Calculated properties

Sr5Ca3MnFe7O24 (Cm) / r2SCAN+U / states at the Fermi level 0.097 per eV per atom
V4AlSn intermetallic (Cmmm) / r2SCAN / electrons per atom (filled shells, Sn 5p) 3.0 / band centre from the Fermi level (filled shells, Sn 5p) -3.45 eV
HfPt6Cu intermetallic (P4/mmm) / r2SCAN / calculated band gap 0.00 eV
ZnGa intermetallic (P4/mmm) / r2SCAN / plasma frequency 12.15 eV / rms Fermi velocity 16.9 ×10⁵ m/s / resistivity times mean free path 5.85 ×10⁻¹⁶ Ω m² / lowest plasma frequency 11.51 eV / highest plasma frequency 12.45 eV / resistivity times mean free path along best axis 5.56 ×10⁻¹⁶ Ω m²
La2Pt4BiSb3 (lanthanum platinum bismuth antimonide) (P-4m2) / r2SCAN / volume 23.5 Å³/atom
Li3Sc2PaS6 (C2/m) / r2SCAN / states at Fermi level with spin-orbit coupling 0.37 per eV per atom
Na2YbP2O7 (P-1) / r2SCAN / electrons per atom (filled shells, Yb 5d) 0.8 / band centre from the valence band top (filled shells, Yb 5d) -8.40 eV / electrons per atom (filled shells, Yb 4f) 13.9 / band centre from the valence band top (filled shells, Yb 4f) -0.06 eV / electrons per atom (filled shells, P 3p) 1.0 / band centre from the valence band top (filled shells, P 3p) -10.09 eV
Mn3P4 (manganese phosphide) (C2/m) / r2SCAN / electrons per atom (filled shells, Mn 3d) 5.8 / band centre from the Fermi level (filled shells, Mn 3d) -2.75 eV / electrons per atom (filled shells, P 3p) 3.6 / band centre from the Fermi level (filled shells, P 3p) -4.09 eV
Sc2HfZr4 intermetallic (R3m) / r2SCAN / net spin moment (with spin-orbit coupling) 0.25 μB per formula unit
K4Ba2GeSb4 (Cc) / r2SCAN+rVV10 / volume 39.3 Å³/atom
NiRh3Pt12 intermetallic (P4/mmm) / r2SCAN / electrons per atom (filled shells, Ni 3d) 8.7 / band centre from the Fermi level (filled shells, Ni 3d) -2.06 eV / electrons per atom (filled shells, Rh 4d) 8.2 / band centre from the Fermi level (filled shells, Rh 4d) -2.66 eV / electrons per atom (filled shells, Pt 5d) 8.9 / band centre from the Fermi level (filled shells, Pt 5d) -3.63 eV
Hf2Ni2Si3 (hafnium nickel silicide) (Cmcm) / r2SCAN / resistivity times mean free path along worst axis 53.6 ×10⁻¹⁶ Ω m²
Pd2AuAs (palladium gold arsenide) (Cmcm) / HSE06 / calculated band gap 0.00 eV
TaPd6Au5 intermetallic (Cmmm) / r2SCAN / interband ε2 (3 eV) 15 / interband ε2 (5 eV) 5.6
CuAu6Zn2 (C2/m) / r2SCAN / volume 16.1 Å³/atom
Ti4AuGeN2 (P-6m2) / r2SCAN / mean Bader charge (Ti) 1.52 e / mean Bader charge (Au) -1.21 e / mean Bader charge (Ge) -1.08 e / mean Bader charge (N) -1.90 e